Compound & Space group & Functional & Magnetic moment per atom [μB per atom] \\
\hline
SnMgN$_2$ & I$\bar{4}$2d & r2SCAN & 0.0 \\
K$_2$TeS$_4$ & P1 & r2SCAN+rVV10 & 0.0 \\
Al$_4$RhLi$_3$ & I4/mmm & r2SCAN & 0.0 \\
alpha-SbO$_2$ & - & r2SCAN & 0.0 \\
Pd$_3$Ni$_7$ & C2/m & OFR2 & 0.6 \\
SrSiN2 & P21/c & r2SCAN+rVV10 & 0.0 \\
Si(CN2)2 & Pn-3m & r2SCAN & 0.0 \\
Co$_2$P & P$\bar{6}$ & r2SCAN & 0.0 \\
Ni$_8$GeSi$_2$ & Immm & r2SCAN & 0.0 \\
P & P6$_3$/mmc & r2SCAN & 0.0 \\
MnBa$_2$O$_4$ & I4/mmm & r2SCAN & 0.0 \\
kesterite-type ZnAg$_2$GeS$_4$ & - & r2SCAN & 0.0 \\
ordered MgGeAs$_{1.5}$P$_{0.5}$ & C2 & r2SCAN & 0.0 \\
AgHg2AlSe4 & I-42m & r2SCAN+rVV10 & 0.0 \\
HfSiO$_4$ & I4$_1$/amd & HSE06 & 0.0 \\
AgTaF6 & P42/mcm & r2SCAN+rVV10 & 0.0 \\
AlAgSeS & Pmm2 & r2SCAN+rVV10 & 0.0 \\
LiBH3 & C2/m & r2SCAN & 0.0 \\
Zn$_5$Fe$_3$ & Cmmm & r2SCAN & 0.9 \\
Al2TiN3 & P-3m1 & r2SCAN & 0.0 \\
Ag3CoF6 & P21/c & r2SCAN+U & 0.0 \\
RbLiS & P4/nmm & r2SCAN & 0.0 \\
ordered CdTe$_{0.2}$Se$_{0.8}$ & P3m1 & r2SCAN+rVV10 & 0.0 \\
FeMnB$_3$ & Cmcm & r2SCAN & 1.1 \\
fluorite-type SrCl2 & Fm-3m & r2SCAN & 0.0 \\
Al$_3$FeSi$_2$ & Pbcn & PBEsol & 0.0 \\
aktashite (Hg$_3$Cu$_6$As$_4$S$_{12}$) & - & HSE06 & 0.0 \\
FeSbTe & P21/c & r2SCAN & 0.0 \\
beta-UO$_4$H$_2$ & - & r2SCAN+rVV10 & 0.0 \\
Ti$_6$ON$_2$ & P$\bar{3}$1m & r2SCAN & 0.0 \\
VCaO$_2$ & R$\bar{3}$m & r2SCAN+U & 0.0 \\
cavoite (V$_3$CaO$_7$) & - & r2SCAN & 0.0 \\